crystal & space group & system & theory & result & experimental value \\
\hline
3C-silicon carbide & - & +0.5% biaxial strain parallel to (001) & DFT-PBEsol & directional harmonic mean hole mass ⟨1/mh*⟩⁻¹ 0.486 m_e; strain energy 0.527 meV/atom; mean in-plane stress σ∥ (positive = tensile) 2.113 GPa & unstrained SiC (3C, F-43m): hole mass 0.45 m_e \\
CsCl-type SiRu & Pm-3m & - & DFT-PBEsol & unit cell dimension a 2.909 angstrom; D_calc 8.713 g/cc; mean nearest-neighbour (NN) spacing 2.519 angstrom; mean interatomic distance between silicon and its 8 nearest neighbouring atoms 2.519 angstrom & a = 2.9 Å (α, CsCl type), density 8.5 g/cm³ (β, B2) \\
CaCu5-type YCu₅ & - & - & PET-OMAD-S (machine-learned potential) & Hill-averaged shear modulus GH 45.94 GPa; E_VRH 121.4 GPa; C11 169.5 GPa; C12 81.55 GPa; C13 80.53 GPa; C33 194.1 GPa & - \\
TiAl2B6 & R-3m & - & DFT-r2SCAN & density of states within about 0.4 eV of the Fermi energy 0.219 states/eV per atom; TiB₂–AlB₂ mixing energy (P6/mmm endmembers as reference) 59.71 meV/atom & - \\